Calculated properties

hydroxylated (-111) surface of monoclinic HfO2 with 2.3 terminal and 2.3 bridging OH groups per nm², C atom (in C6H18N3Sn; bonded to 3 H and N; one of 6 alike) of the adsorbed product of the step O-H* + Sn(NMe2)4 → O-Sn(NMe2)3* + HNMe2, 0.76 nm⁻² coverage; r²SCAN+rVV10 (remark: the product may have lower forms); length of the shortest carbon–hydrogen bond: 1.09 Å; max. C-H bond distance: 1.10 Å; d(C–N): 1.49 Å; height above the topmost non-hydrogen atom of the adsorbate-free surface: 1.2 Å
clean (100) surface of TiN, C atom (bonded to 3 H and C) of intact adsorbed HNEtMe, 0.86 nm⁻² coverage; r²SCAN+rVV10; length of the shortest carbon–hydrogen bond: 1.09 Å; max. C-H bond distance: 1.10 Å; bond distance R(C–C): 1.52 Å; height above the topmost non-hydrogen atom of the adsorbate-free surface: 3.1 Å
beta-Ga2O3 (010) (clean surface), C atom (bonded to 3 H and N; one of 4 alike) of intact adsorbed SiMe2(NMe2)2, 0.73 nm⁻² coverage; r²SCAN+rVV10 (remark: the surface is metastable, as it has a lower form; at best metastable, as a reacted form is lower); length of the shortest carbon–hydrogen bond: 1.09 Å; max. C-H bond distance: 1.10 Å; d(C–N): 1.50 Å; height above the topmost non-hydrogen atom of the adsorbate-free surface: 2.1 Å
bare monoclinic ZrO2(-111), C atom (in CH3O; bonded to 3 H and O) of reacted SiMe3(OMe) (split into C3H9Si (on O) and CH3O (on Zr)), coverage 0.75 per nm²; r²SCAN+rVV10 (remark: other products may be lower); length of the shortest carbon–hydrogen bond: 1.09 Å; max. C-H bond distance: 1.10 Å; d(C–O): 1.41 Å; height above the topmost non-hydrogen atom of the adsorbate-free surface: 1.4 Å